Calculated properties

r2SCAN run on AgAu3C4N4S4 (Pm, #6) (remark: doubtful: the cell and its end members may not have kept one structure) finished: enthalpy of mixing ΔH_mix from the Pnnm end members AgCNS and AuCNS = 5.156 meV atom⁻¹